DFT results

We ran DFT-r2SCAN on ZnSc8Hf6N15 (space group R3m) and found that its volume per atom is 12 Å^3/atom.
We ran DFT-r2SCAN on Ti4B2C2O (space group P-6m2) and found that its density is 4.87 g/cm³, its energy above the convex hull of competing phases is 26 meV/atom, its cohesion energy is 6.91 eV/atom and its density of states at the Fermi energy is 0.18 per eV per atom.
When CaLa3Rh4O14 (space group Pmma) is calculated with r²SCAN+DMFT at 600 K, paramagnetic, with an assumed rate for phonons, the electrical resistivity at 600 K from dynamical mean-field theory is 375 μΩ cm.
We ran DFT-PBEsol on a (001)-oriented surface of CaCo2Si2 (space group I4/mmm) (no spin) and found that its work function is 2.0 eV.
When the (011) surface of Sn4GeSbI (space group F222) is calculated with DFT-r2SCAN, the ionization energy is 5.4 eV.
When half-Heusler HfCoSb is calculated with DFT-r2SCAN, the ΔE_f is -0.7 eV/atom.
We ran DFT-PBEsol on Zr2MoTc (space group Fm-3m) and found that its density is 8.92 g/cm³, its energy above the convex hull of competing phases is 109 meV/atom and its density of states at the Fermi energy is 1.21 per eV per atom.
When Zn4GeO6 (space group P3) is calculated with DFT-HSE06, the theoretical band-gap energy is 3.4 eV.
When a (112)-oriented surface of YTe2 (space group P4/nmm) is calculated with r²SCAN+rVV10, the work function is 4.0 eV.
When HgIn2Te4 (space group P2_12_12_1) is calculated with DD-r²SCANH with spin-orbit coupling, the smallest vertical gap relative to the band gap E_g, both from DD-r2SCANH is 0.00 eV.
We ran r²SCAN+U on MgNiPdO4 (space group P2/m) and found that its bulk modulus B_0 is 133 GPa.
We ran r²SCAN+rVV10 on KBeAlAs2 (space group I-4m2) and found that its volume per atom is 22 Å^3/atom.